Simulation summary

DFT-PBE run on GaSiGe2 (No. 1), P1 site ordering, fraction of unlike pairs = 50% (remark: doubtful: it includes the strain energy of another functional's geometry) finished: ΔE vs. P2 order = -7.175 meV atom⁻¹
DFT-PBEsol run on HfZrSiO6 (No. 17), P2221 site ordering, fraction of unlike pairs = 100% finished: ΔE vs. P2 order = 0.005 meV atom⁻¹